First-principles data

We ran DFT-r2SCAN on Sc4GeCSb in Cmcm and found that its calculated energy gap including spin-orbit interaction is 0.00 eV. We ran r²SCAN+rVV10 on C16H15NOS in Cc and found that its heat of formation is -0.07 eV/atom. When YGdSe2F2 in P4mm is calculated with DFT-HSE06, the calculated minimum direct energy gap is 1.83 eV. We ran DFT-r2SCAN on Ga2MgBa2P4 in C2/m and found that its average QTAIM atomic volume of Ba is 26.9 Å3, its average QTAIM atomic volume of Mg is 6.6 Å3, its average QTAIM atomic volume of Ga is 14.6 Å3 and its average QTAIM atomic volume of P is 31.2 Å3.